## LiHgO [C2/c], at 2.5 GPa
SevenNet-0+D3(BJ) (machine-learned potential) results
V/N: 14.3 Å³/atom